C₈H₁₈N₂S₄ (C2/m, No. 12) was studied in mBEEF, where its electron band mass equals 1.76 m_0.

Al₂Ga₄N₅P (Cm, No. 8) was studied in mTASK, where its electron band mass equals 0.21 m_0.

Within r2SCAN+D3(BJ), CdS (R-3m, No. 166) is found to have an electron band mass of 0.15 m_0. As measured, CdS (hexagonal, P63mc) has an electron mass of 0.21 m_e.

Within LDA, Hg₃MgS₄ (P-43m, No. 215) is found to have an electron band mass of 0.06 m_0.

S (P3221) (at 0.5 GPa) was studied in GLLB-SC, where its electron band mass equals 0.90 m_0.

C₄H₁₆Cl₆N₂Pt (Immm, No. 71) (under 8 GPa) was studied in r2SCAN+D3(BJ) (remark: doubtful: the cell isn't fully relaxed), where its electron band mass equals 0.86 m_0.

F₄Sn (C2/c, No. 15) (under 3 GPa) was studied in HISS, where its electron band mass equals 0.53 m_0.

B₂K₄LiNaP₄ (Cm, No. 8) (under 3 GPa) was studied in r²SCAN, where its electron band mass equals 0.92 m_0.

Within BLYP, RbCdCl2Br (P4/mmm) is found to have an electron band mass of 0.19 m_0.

FNa₃Te (Pm-3m, No. 221) (+1% isotropic strain within the (001) plane) was studied in r²SCAN, where its electron band mass equals 0.26 m_0.

Within GGA-PBEsol, LaNbO₆PbZn (R3, No. 146) (remark: doubtful) is found to have an electron band mass of 1.36 m_0.

Within rVV10, C14H12N2S4 (P-1) (remark: doubtful) is found to have an electron band mass of 1.33 m_0.

Within HSE, BCuSSe (Cc, No. 9) (under 16 GPa) is found to have an electron band mass of 0.37 m_0.

CdIn₂S₄ (R-3m, No. 166) (fixed CdBi₂S₄ cell) was studied in rSCAN, where its electron band mass equals 0.39 m_0. In experiments on unstrained CdIn2S4 (Fd-3m), the electron mass is 0.17 m_e (Faraday effect).

Within GGA-PBEsol, Hf₂MgO₅ (Cmcm, No. 63) is found to have an electron band mass of 0.48 m_0.

Bi₂CuNaO₂S₂ (P-4m2, No. 115) was studied in rev-vdW-DF2 (remark: doubtful: two programs disagree under rev-vdW-DF2), where its electron band mass equals 0.27 m_0.

H₁₆O₄P₂Sn₆ (P-1, No. 2) was studied in HSE06+D3(BJ), where its electron band mass equals 0.56 m_0.

Within HSE06+D3, Kr (Fm-3m, No. 225) (+3% isotropic strain within the (111) plane) is found to have an electron band mass of 0.53 m_0. Experimentally, unstrained Kr (solid, Fm-3m) has an electron mass of 0.5 m_e (from Wannier series of methyl iodide impurity, impurity absorption spectra).

A 2D form of InSe (uniaxial ε = +1.6% along the shortest lattice translation) was studied in PBEsol+D3(BJ), where its electron band mass equals 0.17 m_0.

C₃H₅N₉ (P-1, No. 2) (-1.5% isotropic strain within the (001) plane) was studied in r2SCAN+D3(BJ)-ATM, where its electron band mass equals 2.35 m_0.

Sc3Al2N5 (I-4m2) was studied in r2SCAN+rVV10, where its electron band mass equals 0.89 m_0.

Within rSCAN, GaN₅Sc₃Y (Imm2, No. 44) (remark: doubtful) is found to have an electron band mass of 0.30 m_0.

Al₂AsIn₄P₅ (P3m1, No. 156) (+0.8% isotropic strain within the (0001) plane) was studied in GGA-PBEsol, where its electron band mass equals 0.08 m_0.

FeP₄Ru (P2/m, No. 10) (-1% isotropic strain within the (001) plane) was studied in HSE, where its electron band mass equals 0.72 m_0.

BaClTe (C2/m, No. 12) was studied in GGA-PBEsol (remark: doubtful), where its electron band mass equals 1.15 m_0.

C₁₈H₁₂N₄ (P-1, No. 2) (under 0.5 GPa) was studied in r2SCAN+D3(BJ), where its electron band mass equals 1.16 m_0.

Within r2SCAN+D3(BJ)-ATM, C₁₀H₄Cl₂N₄Se₄ (P2₁/c, No. 14) (remark: doubtful) is found to have an electron band mass of 0.79 m_0.

Within rSCAN, Hg₃Mg₅S₇Se (P3m1, No. 156) (+1% isotropic strain within the (0001) plane) is found to have an electron band mass of 0.19 m_0.

Al2SSe2 (I41md) (-3.6% uniaxial strain along [110], other dimensions held) was studied in MGGAC, where its electron band mass equals 0.42 m_0.

Within mTASK, SiBi4Se7 (P-3m1) is found to have an electron band mass of 0.22 m_0.

Within GGA-PBEsol, NiAs-type MgTe (+3% isotropic strain within the (0001) plane) is found to have an electron band mass of 0.28 m_0.

Mg3Cd2HgTe6 (Cm) (-1.5% uniaxial strain along [100]) was studied in r²SCAN, where its electron band mass equals 0.14 m_0.